amorphous oxide with a metal composition of In:Ga:Zn = 3:1:1, O atom (bonded to 2 In, 1 Ga and 1 Zn; 2.72 Å from the defect) at interstitial H (charge +1; as a hydroxyl; nearest metals Zn at 2.3 Å, In at 2.6 Å, In at 2.6 Å, In at 2.6 Å and In at 3.0 Å) by LAK on r2SCAN geometries (remark: such values missed their lab check; a learned potential made the glass; the structure isn't a minimum in HSE06; includes a lasting rearrangement of the glass) => NQCC C_Q for ¹⁷O 2.07 MHz
a-GaZnO (Ga:Zn = 1:2), O atom (bonded to 1 Ga and 3 Zn; 3.96 Å from the defect) at interstitial H (charge -1; as a hydroxyl; nearest metals Zn at 2.2 Å, Zn at 2.4 Å, Zn at 2.4 Å, Zn at 2.5 Å and Zn at 2.6 Å) by HSE06 on r2SCAN geometries (remark: such values missed their lab check; a learned potential made the glass; metals trap two of the electrons, and in HSE06 such forms are almost never as stable as charge +1; includes a lasting rearrangement of the glass) => NQCC C_Q for ¹⁷O 2.37 MHz
amorphous oxide with a metal composition of In:Ga:Zn = 1:3:2, O atom (bonded to 1 In, 2 Ga and 1 Zn; 2.68 Å from the defect) at interstitial H (charge -1; as a hydroxyl; nearest metals Ga at 2.4 Å, Zn at 2.5 Å, In at 2.6 Å, Zn at 2.8 Å and Zn at 2.8 Å) by HSE06 on r2SCAN geometries (remark: such values missed their lab check; a learned potential made the glass; metals trap two of the electrons, and in HSE06 such forms are almost never as stable as charge +1) => NQCC C_Q for ¹⁷O -3.14 MHz
amorphous InGaZnO4 of low density (5.24 g/cm³), O atom (bonded to 3 In; 3.95 Å from the defect) at an O vacancy with one H 3.9 Å away (charge -1; as H on metal; the missing O was bonded to 2 In and 1 Ga; the metals nearest to the vacant site are In at 1.6 Å, In at 2.0 Å, In at 2.9 Å, In at 3.5 Å and Ga at 3.5 Å) by r2SCAN (remark: such values missed their lab check; a learned potential made the glass; metals trap two of the electrons, and in HSE06 such forms are almost never as stable as charge +1) => NQCC C_Q for ¹⁷O 3.62 MHz, quadrupolar asymmetry parameter ηQ 0.26